Calculated properties

Formula; Space group; Theory; Density of states within about 0.4 eV of the Fermi level [states/eV per atom]
tetragonal Ir1 Rh6 Zn1; P4/mmm; PBEsol; 1.046